Simulation summary

Crystal	Space group	System	observed	Method	Remark	Result
Na5AgGe2S7	C2/c	-	-	HSE06	-	computed min. direct gap 2.95 eV; computed band gap in the presence of spin-orbit coupling 2.93 eV
KTbTe2	R-3m, rhombohedral	-	-	HSE06	4f levels left out	computed min. direct gap 2.97 eV; computed band gap in the presence of spin-orbit coupling 1.65 eV
CaMoO3	Pnma	-	-	HSE06	-	computed min. direct gap 1.28 eV
wurtzite CdS	P63mc, hexagonal	-	band gap 2.42 eV (hexagonal), band gap 2.4 eV (bulk)	HSE06	-	computed min. direct gap 2.19 eV; computed band gap in the presence of spin-orbit coupling 2.17 eV
Rb5GdMo4O16	P2/m	-	-	r2SCAN+U	-	computed min. direct gap 4.30 eV
zinc blende ZnS	F-43m, cubic	-	band gap 3.6 eV (sphalerite)	r2SCAN	-	computed min. direct gap 2.69 eV
HgZn2S3	Cc	-	-	HSE06	-	computed min. direct gap 2.16 eV; computed band gap in the presence of spin-orbit coupling 2.14 eV
Zn4Si2O7(OH)2·H2O	Imm2	-	-	r2SCAN+rVV10	-	computed min. direct gap 3.97 eV
Ni2V4O9	Cc, monoclinic	-	-	r2SCAN+U	-	computed min. direct gap 0.46 eV
InGaTe3	Cc, monoclinic	-	-	HSE06	-	computed min. direct gap 1.43 eV; computed band gap in the presence of spin-orbit coupling 1.17 eV
TiSn2O6	P42/mnm, tetragonal	-	-	HSE06	-	computed min. direct gap 3.54 eV
SrGa2As2O7	R32, rhombohedral	-	-	HSE06+D3	-	computed min. direct gap 5.54 eV; computed band gap in the presence of spin-orbit coupling 5.38 eV; theoretical density 4.27 g cm⁻³; decomposition energy (negative if stable) 32 meV atom⁻¹
CaGeO3	P21/c	-	-	HSE06	-	computed min. direct gap 5.16 eV
MgZnSi2As4	I-4, tetragonal	-	-	HSE06	-	computed min. direct gap 1.81 eV; theoretical density 4.10 g cm⁻³; decomposition energy (negative if stable) 12 meV atom⁻¹
SrCa4O5	C2/m	-	-	HSE06	-	computed min. direct gap 5.48 eV; theoretical density 3.76 g cm⁻³; decomposition energy (negative if stable) 19 meV atom⁻¹
Ga4SnSb2Te	I-42m, tetragonal	-	-	HSE06	-	computed min. direct gap 0.79 eV
Ca3InN3	P63/m, hexagonal	-	-	HSE06	-	computed min. direct gap 1.80 eV
NaAu(SeO3)2	P-1, triclinic	-	-	HSE06	-	computed min. direct gap 3.84 eV; computed band gap in the presence of spin-orbit coupling 3.66 eV; theoretical density 4.10 g cm⁻³; decomposition energy (negative if stable) 21 meV atom⁻¹
RbP3O8	P-3, trigonal	-	-	HSE06	-	computed min. direct gap 7.37 eV; computed band gap in the presence of spin-orbit coupling 7.23 eV
BiInO4	Cmmm, orthorhombic	-	-	HSE06+D3	-	computed min. direct gap 1.10 eV; computed band gap in the presence of spin-orbit coupling 1.15 eV; theoretical density 8.30 g cm⁻³; decomposition energy (negative if stable) 42 meV atom⁻¹
CsScO2	Fd-3m, cubic	-	-	r2SCAN	-	computed min. direct gap 3.69 eV
CaHo2Te2Se2	P2/m, monoclinic	-	-	HSE06	4f levels left out	computed min. direct gap 1.05 eV; computed band gap in the presence of spin-orbit coupling 0.76 eV
LiHgAsO4	I-4	-	-	HSE06	-	computed min. direct gap 3.76 eV
CuGa3As2Te2	P-4m2	-	-	HSE06	-	computed min. direct gap 0.86 eV; computed band gap in the presence of spin-orbit coupling 0.68 eV
Y2ZnSe4	Fd-3m	-	-	HSE06	-	computed min. direct gap 1.08 eV; computed band gap in the presence of spin-orbit coupling 0.93 eV
FeN	F-43m, cubic	-	-	r2SCAN	-	computed min. direct gap 0.84 eV
arsenopyrite-type RuSbS	-	-	-	HSE06	-	computed min. direct gap 1.74 eV
Na2Sn(OH)6	P-3, trigonal	-	-	HSE06	-	computed min. direct gap 5.93 eV
TbB3O6	Pbcn, orthorhombic	-	-	HSE06	4f levels left out	computed min. direct gap 7.28 eV
NaAgTe	F-43m, cubic	no spin	-	r2SCAN+rVV10	-	computed min. direct gap 0.96 eV
ZnAlSbTe	R3m, rhombohedral	-	-	HSE06	-	computed min. direct gap 0.09 eV
BaCaNdBiO6	P-1	-	-	HSE06	4f levels left out	computed min. direct gap 3.72 eV; computed band gap in the presence of spin-orbit coupling 3.49 eV